{"formula": "C2H4N4O3S", "sg": "#14", "xc": "r2SCAN+rVV10", "effective mass of electrons [mₑ]": 1.60}
{"formula": "Ni3Pa2O8", "sg": "C2/m", "xc": "r2SCAN+U", "effective mass of electrons [mₑ]": 9.20}